{"compound": "adlayer of 1,5-cyclooctadiene on the Ir(100) surface", "system": "1.86 nm² cell, cod: 1,5-cyclooctadiene", "method": "RPBE//rev-vdW-DF2", "remark": "not checked against measurements; at best metastable in rev-vdW-DF2; a forced packing, past saturation", "integral adsorption energy per adsorbate at 4.8 nm⁻² (negative if bound) [eV]": 3.27}
{"compound": "an adlayer of CH3 on Al-terminated D023-ZrAl3(110)", "system": "1.47 nm² cell", "method": "RPBE//rev-vdW-DF2", "remark": "not checked against measurements; the surface itself rearranges; at best metastable in rev-vdW-DF2; may be far too high, as forms that rebuild the surface were set aside", "integral adsorption energy per adsorbate at 12.2 nm⁻² (negative if bound) [eV]": -0.93}